Calculated properties

We ran derived from HSE06, and from the study of self-trapping (r²SCAN, with the carrier's self-interaction removed), with any spin-orbit correction on Hf2GeO6 [#88] and found that its calculated band gap (including any spin-orbit correction) minus the self-trapped electron level depth is 3.65 eV.
We ran derived from HSE06, and from the study of self-trapping (r²SCAN, with the carrier's self-interaction removed), with any spin-orbit correction on LaTiF7 [P21] and found that its calculated band gap (including any spin-orbit correction) minus the self-trapped electron level depth is 3.83 eV.